Simulation summary

With r²SCAN+rVV10, we obtain for the (10-1) facet of Th3OsTe2 (space group C2/m, monoclinic) a work function φ of 3.3 eV.
Calculations on the (001) facet of alpha-ThSi2 with PBEsol yield a work function φ of 4.5 eV.
Calculations on the (110) facet of Zr3Ga (space group I-4, tetragonal) with r2SCAN yield a work function φ of 3.6 eV.
Calculations on the (311) facet of MoGa2 (space group Fddd, orthorhombic) with r2SCAN yield a work function φ of 4.4 eV.
Calculations on the (210) facet of ZrFeP (space group Pnma, orthorhombic) with r²SCAN+rVV10 yield a work function φ of 3.9 eV.
Calculations on the (102) facet of Sr3Si2 (space group P4_32_12, tetragonal) with r2SCAN yield a work function φ of 2.4 eV.
With r2SCAN, we obtain for the (331) facet of LiRh2As (space group Fm-3m, cubic) a work function φ of 3.8 eV.
Calculations on the (010) facet of ScC (space group Pnma, orthorhombic) with PBEsol yield a work function φ of 3.6 eV.
With r2SCAN, we obtain for the (10-1) facet of La4Sb3S (space group P2/c, monoclinic) a work function φ of 3.2 eV.
With RPBE, we obtain for the (10-1) surface of RuGe2 (space group C2/m) a work function φ of 4.3 eV.
With r2SCAN, we obtain for the (101) facet of HfTaB3 (space group Cmcm, orthorhombic) a work function φ of 4.1 eV.
With r2SCAN, we obtain for the (111) facet of DyScTe (space group P4/nmm, tetragonal) a work function φ of 3.0 eV.
Calculations on the (112) facet of SrMgSn (space group Pnma, orthorhombic) with r2SCAN yield a work function φ of 3.4 eV.
With r²SCAN+rVV10, we obtain for the (104) facet of KAg2Te2 (space group I4/mmm, tetragonal) a work function φ of 4.6 eV.
Calculations on the (111) facet of τ-Co23B6 with r2SCAN yield a work function φ of 4.5 eV.
Calculations on the (100) surface of Ti6Pd7Al16 (space group Fm-3m) with r²SCAN+rVV10 yield a work function φ of 4.5 eV.